Calculated properties

We ran DFT-PBEsol on a Pd substitutional on As in Cu3AsS4 in P-43m (1 in 4) and found that its average DOS within approximately ±0.4 eV of the Fermi level is 0.468 states/eV per atom. When SnNi2SeS2 in C2/m is calculated with HSE12s, the computed bandgap energy is 0.00 eV. We ran DFT-HSE06 on Y3Zn2Si4 in C2/m (remark: doubtful: it includes the strain energy of another functional's geometry) and found that its formation energy is -0.71 eV/atom. We ran DFT-r2SCAN on a (100) slab of Ba3Al2GeSi in Imm2 (10.7 Å film) and found that its average DOS within approximately ±0.2 eV of the Fermi level is 0.910 states/eV per atom.